Calculated properties

| crystal | symmetry | system | method | static εr |
|---|---|---|---|---|
| NaMgRhH6 | F-43m, cubic | - | r²SCAN | 15.3 |
| RbAg2AuS2 | C2/m | +1.6% biaxial strain in the (010) plane, other dimensions held | PBEsol | 9.4 |